r2SCAN meta-GGA gives NaSrSb [F-43m] an E_f of -1.0 eV atom⁻¹.

DFT (PBE) predicts that CrBO3 [C2/c] has an E_f of -2.1 eV atom⁻¹.

r2SCAN meta-GGA predicts that ScCu3S3 [R-3, #148] has an E_f of -0.9 eV atom⁻¹.

r2SCAN meta-GGA gives HoNa2Si2 [I4/mmm, #139] an E_f of -0.2 eV atom⁻¹.

DFT (PBE) predicts that cubic TlBr [Pm-3m, #221] has an E_f of -0.8 eV atom⁻¹. Measurements on it find a formation enthalpy of -0.898 eV/atom (single crystal, 298 K).

r2SCAN meta-GGA predicts that PdSrO3 [Pm-3m, #221] has an E_f of -1.5 eV atom⁻¹.

r2SCAN meta-GGA predicts that W3ReSi8 [P4/mmm] has an E_f of -0.3 eV atom⁻¹.

DFT (PBE) gives TiMnO3-II an E_f of -2.4 eV atom⁻¹. Experiment gives TiMnO3 (pyrophanite, R-3) a formation enthalpy of -1360.1 kJ/mol (298.15 K).